Computed values

ordered ZnS0.25Se0.75 (space group Amm2) / PET-OMat-S (machine-learned potential) / formation energy -0.73 eV/atom
In5N2Sb3 (space group Cm) / r²SCAN / density 6.267 g/cm³ / mean distance to the nearest neighbour 2.435 Å / lattice constant a 13.65 Å / lattice constant b 4.162 Å / lattice constant c 10.38 Å / β of the conventional cell 119.6 °